{"formula": "monoclinic gallia", "case": "complex formed by N substituting for O and Hf substituting for Ga, charge state 0, 4-fold coordinated O site and 6-fold coordinated Ga site, C1 symmetry", "xc": "PBEsol at r²SCAN's lattice", "defect bond length d_N-Ga (shortest) [angstrom]": 1.850}